Calculations on a free-standing (-101) film of 8 cation layers cut from monoclinic (P21/c) Hf0.5Zr0.5O2 (Hf and Zr in alternate planes, with 3 H2O taken up on each face per 35 Å² cell) with one-shot HSE06 on r²SCAN+rVV10 orbitals and geometries (remark: not checked against measurements; sensitive to the arrangement of H; the k-mesh can miss a band edge) yield an ionisation energy I (mean of top and bottom faces) of 7.13 eV, an EA (average of both surfaces) of 1.52 eV and a calculated Eg (counting any surface states) of 5.60 eV.